Compound; Symmetry; System; Method; Remark; Result
Ag4SiGeS6; Cm; at 6 GPa; TPSS; -; me* 0.28 m₀
C18H8N4Te2; C2/m; under biaxial strain of -2% in the (001) plane; HSE06+D3(BJ); -; calculated bandgap energy 0.00 eV
Ni7Ti2; C2/m; -; v2-sregTM; -; density of states within about 0.2 eV of the Fermi energy 0.960 states/eV per atom
LaAuS2; Pc; -; r2SCAN; -; atomic volume 28.4 A^3/atom
Al5N3PSb; R3m; -; OFR2; doubtful: it includes the strain energy of another functional's geometry; ΔEf -0.78 eV per atom
ordered Hg0.25Zn0.75Se0.25Te0.75; Amm2; -; PET-OMat-S (machine-learned potential); -; atomic volume 29.8 A^3/atom
ErSeI; Pmmn; -; HSE06+D3(BJ); not the ground state; magnetic moment per atom 1.00 μB/atom
Hf2Ni2AlAs; I-42d; +2% uniaxial strain along [001]; r2SCAN; doubtful; directional harmonic mean hole mass ⟨1/mh*⟩⁻¹ 0.859 m₀